Al(C$_{2}$H$_{5}$)$_{3}$* + IrF$_{6}$* → Al(C$_{2}$H$_{5}$)$_{3}$F* + IrF$_{5}$* step on the (110) surface of IrAl with mixed Al/Ir termination / RPBE//rev-vdW-DF2 (remark: this method puts whole depositions too far uphill; a bond is so stretched that an adsorbate may be little more than its pieces; the surface itself rearranges) / ΔE of reaction with adsorbates at infinite separation -2.50 eV
isolated neutral V–Mn atom pair, lowest electronic state found, unrestricted calculation / scalar-relativistic r2SCAN (remark: spin-contaminated, so the true ground state's may differ) / net number of unpaired electrons at 1.5 Å 0.00 / net number of unpaired electrons at 1.6 Å 0.00